Calculated properties

[r²SCAN] PdPtSe2S2 (P-1) (remark: doubtful: it includes the strain energy of another functional's geometry): formation energy referenced to the P21/c phases of PdSeS and PtSeS = -0.798 meV per atom